{"formula": "Σ13 (0001) twist grain boundary in hcp Ru", "xc": "RPBE", "remark": "the same calculation in r2SCAN missed its lab check", "grain boundary energy [J/m²]": 1.042}
{"formula": "Σ29 symmetric tilt GB with boundary plane (423) and rotation axis [112̄] in face-centred cubic Ir", "xc": "RPBE", "remark": "the same calculation in r2SCAN missed its lab check", "grain boundary energy [J/m²]": 1.445}
{"formula": "Σ5 (001) twist grain boundary in rock-salt TaC", "xc": "r2SCAN meta-GGA", "remark": "not checked against measurements", "grain boundary energy [J/m²]": 2.269, "excess volume per area [Å]": 0.60}
{"formula": "asymmetric 83° grain boundary (0 1 -3)/(-5 6 7) in D022 Al3Ti", "xc": "DFT (PBEsol)", "remark": "not checked against measurements", "grain boundary energy [J/m²]": 1.33}
{"formula": "the Σ75 (7-51)[11-2] symmetric tilt grain boundary in fcc Al", "xc": "DFT (PBEsol)", "remark": "the same calculation in r2SCAN missed its lab check", "grain boundary energy [J/m²]": 0.456}
{"formula": "Σ73 (11 -3 4)[11-2] symmetric tilt grain boundary in bcc Ta", "xc": "r2SCAN meta-GGA", "remark": "this method missed its lab check; a lower structure may exist; may depend on the cell's size", "grain boundary energy [J/m²]": 1.358, "excess volume per area [Å]": 0.18}
{"formula": "Σ3 (112)[1-10] symmetric tilt grain boundary in rock-salt MgO", "xc": "r2SCAN meta-GGA", "remark": "not checked against measurements", "grain boundary energy [J/m²]": 2.216, "excess volume per area [Å]": 0.71}
{"formula": "asymmetric 35.4° grain boundary (1 -4 1)/(-11 -4 5) (Σ27) in L12 Al3Sc", "xc": "r2SCAN meta-GGA", "remark": "not checked against measurements", "grain boundary energy [J/m²]": 1.17}
{"formula": "Σ21 (4-21)[11-2] symmetric tilt grain boundary in rock-salt HfN", "xc": "RPBE", "remark": "not checked against measurements", "grain boundary energy [J/m²]": 1.538}
{"formula": "boundary between matrix and twin for (312) twinning in C11b-phase MoSi₂", "xc": "DFT (PBEsol)", "remark": "not checked against measurements", "grain boundary energy [J/m²]": 2.210}
{"formula": "the Σ13 (431)[-111] symmetric tilt grain boundary in bcc W", "xc": "DFT (PBEsol)", "remark": "the same calculation in r2SCAN missed its lab check", "grain boundary energy [J/m²]": 2.451}
{"formula": "Σ3 (55-7)/(-1-13)[1-10] asymmetric tilt grain boundary in rock-salt TiN", "xc": "r2SCAN meta-GGA", "remark": "not checked against measurements", "grain boundary energy [J/m²]": 2.512, "excess volume per area [Å]": 0.41}